Simulation summary

HSE06 run on MgCo2S4 in Fd-3m, (110) surface, ending in MgCoS2 over S, from the bulk band edges finished: conduction band minimum below the vacuum level = 3.84 eV
r2SCAN+rVV10 run on Cd3MgTe4(110) surface in P-43m, #215, top layer Cd2Te2, then MgCdTe2, from the bulk band edges finished: conduction band minimum below the vacuum level = 4.12 eV
r²SCAN run on HgMg3S4(110) surface in Pmn21, #31, top layer HgS, then MgS, from the bulk band edges finished: conduction band minimum below the vacuum level = 3.95 eV
r²SCAN run on Sn5O10P2(010) surface in P-1, #2, top layer O, then O and 2 Sn, from the bulk band edges finished: conduction band minimum below the vacuum level = 3.24 eV
HSE06 run on Sb2AsS2 in C2/m, (10-1) surface, ending in S over Sb and As, from the bulk band edges finished: conduction band minimum below the vacuum level = 4.49 eV
r²SCAN run on SrAl2O(BO3)2 in R-3c, (01-18) surface, ending in O over Al, from the bulk band edges finished: conduction band minimum below the vacuum level = 2.16 eV
r²SCAN run on GeS2O6(10-1) surface in P21/c, #14, top layer O, then O and O, from the bulk band edges finished: conduction band minimum below the vacuum level = 4.49 eV
HSE06 run on AlSiO4H phase Egg(001) surface, top layer O, then SiH, from the bulk band edges finished: conduction band minimum below the vacuum level = -0.09 eV
HSE06 run on MgHg4Te5 in I-4m2, (100) surface, ending in MgHg4Te5 over MgHg4Te5, from the bulk band edges finished: conduction band minimum below the vacuum level = 4.91 eV
r2SCAN+U run on FeIn(BO3)2 in R-3, (01-12) surface, ending in half a plane of O over half a plane of B2O2, half a plane of O and FeIn, from the bulk band edges finished: conduction band minimum below the vacuum level = 5.28 eV
HSE06 run on WRb2Br6(20-1) surface in C2/m, #12, top layer RbBr3, then W, from the bulk band edges finished: conduction band minimum below the vacuum level = 4.56 eV
r²SCAN run on YAlS3 in Pnma, (010) surface, ending in half a plane of Al over S, from the bulk band edges finished: conduction band minimum below the vacuum level = 3.34 eV
r2SCAN+rVV10 run on C13H14Cl2N2Pb(10-1) surface in P21/m, #11, top layer Pb, then 2 H, from the bulk band edges finished: conduction band minimum below the vacuum level = 2.21 eV
r2SCAN+rVV10 run on HgC4N3H5Cl2(011) surface in P21/m, #11, top layer H, then NH2, HCl (out of HCl2) and C3N, from the bulk band edges finished: conduction band minimum below the vacuum level = 3.04 eV
r²SCAN run on NaCs2C6N9(11-20) surface in P63/m, #176, top layer N, then N, 4 C (out of C4N4), 4 N (out of C4N4) and N, from the bulk band edges finished: conduction band minimum below the vacuum level = 1.81 eV
r2SCAN+rVV10 run on La(H2PO2)3·H2O(1-10) surface in P-1, #2, top layer H, then H2O, PO, 2 H, O, PO, H, LaP and 2 O, from the bulk band edges finished: conduction band minimum below the vacuum level = 1.41 eV
r²SCAN run on NbNdNaKO5(001) surface in P4/nmm, #129, top layer a half-occupied layer of K, then O, from the bulk band edges (remark: 4f levels left out) finished: conduction band minimum below the vacuum level = 0.49 eV
r2SCAN+rVV10 run on BiSrSe2F(001) surface in P4/nmm, #129, top layer Se, then Bi, from the bulk band edges finished: conduction band minimum below the vacuum level = 4.78 eV
r²SCAN run on chalcopyrite AgGaSe2 in I-42d, (101) surface, ending in Ag over Se, from the bulk band edges finished: conduction band minimum below the vacuum level = 4.62 eV
r²SCAN run on Ba8Al10O41B12(010) surface in P-1, #2, top layer a half-occupied layer of Ba2O2, then a half-occupied layer of Ba2O2 and B, from the bulk band edges finished: conduction band minimum below the vacuum level = -0.35 eV
r²SCAN run on BaVO6As(001) surface in P21/c, #14, top layer O, then BaV, from the bulk band edges finished: conduction band minimum below the vacuum level = 4.49 eV
r²SCAN run on MgSi16O32(001) surface in P2/m, #10, top layer 2 O, then Si2O, Si2O and 2 O, from the bulk band edges finished: conduction band minimum below the vacuum level = 1.55 eV
r²SCAN run on Ba4B2ON4(310) surface in Cmce, #64, top layer N, then Ba, from the bulk band edges finished: conduction band minimum below the vacuum level = -0.65 eV
r²SCAN run on Rb2RuO4 (rubidium ruthenate) in Pnma, #62, (101) surface, top layer 2 O, then Rb, from the bulk band edges finished: conduction band minimum below the vacuum level = 2.66 eV